Calculated properties

Task: estimate the r²SCAN+D3(BJ)-ATM result for a V(Te) (q = 0) center in ordered HfS0.5Se1.25Te0.25 (#6) (48-atom supercell, referenced to the pure elements) (remark: doubtful: it includes the strain energy of another functional's geometry).
Answer: formation energy E_f 2.74 eV

Q: What does rVV10 give for ordered SnSe0.75S0.25Te (#8)?
A: The atomic volume is 31.5 Å^3/atom.